* AuGaTe$_2$ in P4/nmm, +3% biaxial strain in the (001) plane, other dimensions held: MACE-MPA-0 (machine-learned potential) energy relative to the unstrained cell 16.58 meV/atom, mean in-plane stress, positive in tension 3.181 GPa
* WMoO$_6$ in Cmm2, +3% uniaxial strain along [001]: DFT (PBEsol) energy relative to the unstrained cell 3.465 meV/atom, uniaxial stress, positive in tension 2.526 GPa